crystal; space group; case; method; result
Cd3TeS2; No. 43; -; r²SCAN+rVV10; "D_calc 5.25 g/cc; ΔE vs. competing phases 23 meV/atom; energy of cohesion 2.78 eV atom⁻¹"
Ba3SrZrN4; P-1; no spin; r2SCAN; "D_calc 5.52 g/cc; energy of cohesion 4.69 eV atom⁻¹"
Ca3SiO4Cl2; P21/c; -; r2SCAN; ε_elec from r2SCAN 2.85
Ba3PdCd3; No. 44; -; PBEsol; net magnetization 0.0 μB/atom
Co4In13; No. 12; -; r2SCAN; formation enthalpy 0.1 eV atom⁻¹
MnFeGa2; P4/mmm; (111) surface; r2SCAN; molecular N2 adsorption energy (DFT, r2SCAN) -0.23 eV
Ru7B3(10-10) slab; No. 186; -; r2SCAN; workfunction 4.7 eV
CuBe2GaTe4; No. 121; -; r2SCAN; "D_calc 5.51 g/cc; ΔE vs. competing phases 19 meV/atom; energy of cohesion 3.31 eV atom⁻¹"
Cd2ZnSe3; No. 9; -; r²SCAN+rVV10; "lightest principal electron mass 0.11 m_0; m*e along the heaviest axis 0.11 m_0; energy separation to the next conduction band at the CBM 1.61 eV; smallest splitting between the lowest and next conduction bands near the conduction band minimum 1.52 eV; magnitude of the exchange splitting of the conduction band edge 0.00 eV; effective hole mass mh* along the direction of smallest mass 0.68 m_0"
tetragonal barium yttrium tantalate; -; -; r2SCAN; "single-particle level of the hole polaron measured from the VBM 1.63 eV; self-trapping energy EST of a hole 0.49 eV"
rubidium aluminum molybdate; No. 164; -; r²SCAN+rVV10, averaged at 300 K; average effective mass of holes 3.03 m_0
Y4Al4O11; P1; -; r2SCAN; bulk elastic modulus 186 GPa